compound & space group & case & method & remark & result & experiment \\
\hline
CdPdO2 & Pmna & (110) facet, d_slab = 3.5 Å & r2SCAN & - & ionization energy 5.64 eV & - \\
cubic perovskite BaTiO3 & - & - & LDA & - & lattice constant a 3.946 Å; density 6.301 g/cm³; mean distance to the nearest neighbour 2.137 Å; mean distance from Ti to its 6 nearest neighbours 1.973 Å & a = 3.996 Å (cubic perovskite), density = 6.02 g/cm³ (cubic) \\
Al5P3Sb2 & C2 & - & MACE-MPA-0 (machine-learned potential) & - & shear modulus (Hill average) 37.20 GPa; Young's modulus (Hill average) 96.15 GPa; highest zone-centre vibration of the computed cell 391.0 cm⁻¹ & - \\
SrRuO3 & Cmcm & N substituting for O (5-fold site), 8.33% N & PBEsol & - & density of states within about 0.4 eV of the Fermi level 0.580 states/eV per atom & - \\
TiV3O8 & P2/m & - & vdW-DF2 & doubtful: it includes the strain energy of another functional's geometry & formation energy -2.84 eV/atom & - \\
HfNiSi2 & Pmn2_1 & (100) facet, d_slab = 7.7 Å & SevenNet-0 (machine-learned potential) & - & surface energy 1.18 J/m2 & - \\
Mg5ZnO6 & P2/m & N on the O site (site 1 of 4), substituted fraction x = 1/12 & PBE+D3(BJ) & - & largest spin moment on one atom 0.605 μB & - \\
Rh2CdPb3 & Fmm2 & (110) facet, d_slab = 7.5 Å & PBE & - & computed band gap 0.00 eV & - \\
ZnSnAsSb & R3m & (11-20) facet, d_slab = 10.6 Å & PBEsol & - & surface energy 0.54 J/m2 & - \\
GaAl2As2P & Cm & (010) surface, 10.0 Å film & PBE & - & electron affinity 4.41 eV & - \\
Ba2HFCl2 & P-4m2 & - & PET-MAD-S 1.6 (machine-learned potential) & - & volume 23.4 Å³/atom & - \\
ScInAl2N4 & P2/m & - & PBEsol & doubtful & hole mass (harmonic mean over directions) 0.541 m_e & - \\